DFT results

DD-RSH-CAM run on zinc-blende indium arsenide (space group F-43m), oxygen-on-arsenic substitution (OAs) (remark: this method missed its lab check) finished: maximum stable charge state = 1 e, lowest charge state that is stable = 0.00 e
DD-RSH-CAM run on rhombohedral aluminum fluoride, molybdenum-on-aluminum substitution (MoAl) (remark: the carriers may be the host's own; a charge may not be stable) finished: maximum stable charge state = 3 e
DD-RSH-CAM run on zinc-blende Ge₀.₅Si₀.₅, rhodium-on-germanium substitution (RhGe) finished: maximum stable charge state = 1 e, lowest charge state that is stable = -1 e
HSE run on ZrSiO4 (space group I41/amd), Bi on Zr's site (remark: this method missed its lab check) finished: maximum stable charge state = 1 e, lowest charge state that is stable = -1 e
r²SCAN with HSE06 band edges run on monoclinic zirconia, palladium interstitial (Pdᵢ) (remark: a lower state may be missing; a further charge may be stable; the carriers may be the host's own; a charge may not be stable) finished: maximum stable charge state = 4 e
r²SCAN+rVV10 with HSE06 band edges run on wurtzite cadmium sulfide (space group P6₃mc), iron-on-cadmium substitution (FeCd) (remark: this method missed its lab check) finished: maximum stable charge state = 1 e, lowest charge state that is stable = 0.00 e
HSE run on anatase TiO2 (space group I41/amd), Re on Ti's site finished: maximum stable charge state = 3 e, lowest charge state that is stable = 0.00 e
HSE run on Cr on W's site beside a vacancy of S in free-standing monolayer 2H-WS2 finished: highest stable charge state = 0.00 e, stable charge state, min. = -1 e